Computed values

The Ti-N pair (Ti(Hf)–N(i)) in baddeleyite-type hafnium dioxide (charge +2, spin 1/2, about C1 symmetry, nucleus: Hf with 7 O at 2.06 to 2.28 Å and 1 N at 2.43 Å, 2.43 Å from the atom with the most spin) was studied in HSE06 hybrid DFT (remark: the isotropic part lacks core polarization), where its principal ¹⁷⁷Hf hyperfine value (smallest in size) equals -6.77 MHz, its principal ¹⁷⁷Hf hyperfine value (middle in size) equals -6.99 MHz and its principal ¹⁷⁷Hf hyperfine value (largest in size) equals -8.65 MHz.